compound	functional	remark	activation energy from the adsorbed reactant [eV]
elementary step Ir(CH2CHCH)(CO)3* + * → Ir(CO)3* + CH2CHCH* on Ir(100)	optB88-vdW//rev-vdW-DF2	the same calculation in rev-vdW-DF2 missed its lab check	0.13